First-principles data

Calculations on FeO6Sr2Zr (Fm-3m) with PBEsol yield a density of states N(E) averaged over approximately EF ± 0.2 eV of 0.348 states/eV per atom, a spin polarization near the Fermi level of -100 % and a largest single-site spin moment (m_max) of 1.617 μ_B.

With HSE06, we obtain for LaPdAu2 (R3m) an enthalpy of formation of -0.74 eV per atom.

With MS0, we obtain for CN4Si2 (Aea2) an average volume per atom of 13.1 Å³ per atom.

Calculations on Br6NbV (I4/mmm) with r2SCAN yield an average volume per atom of 34.9 Å³ per atom.

With HSE06, we obtain for Cu5SbY (P4/mmm) (same cell size and shape as YPd5Sb) a theoretical VBM–CBM gap of 0.00 eV.

With HISS, we obtain for O4W2Zn (Fd-3m) (-1.5% (111) biaxial strain) an average volume per atom of 10.8 Å³ per atom.

With r2SCAN, we obtain for chalcopyrite zinc silicon nitride an average volume per atom of 10.2 Å³ per atom.

With BEEF-vdW, we obtain for HfRuSi (Pnma) an average volume per atom of 15.9 Å³ per atom.